We ran r2SCAN+SOC on valence-band holes in monoclinic YMoN3 (No. 15) and found that its Seebeck coefficient at 600 K and a carrier concentration of 1e+18 cm⁻³ is 645 uV/K, its Seebeck coefficient at 600 K and a carrier concentration of 1e+19 cm⁻³ is 448 uV/K, its Seebeck coefficient at 600 K and a carrier concentration of 1e+20 cm⁻³ is 258 uV/K and its Seebeck coefficient at 600 K and a carrier concentration of 1e+21 cm⁻³ is 126 uV/K.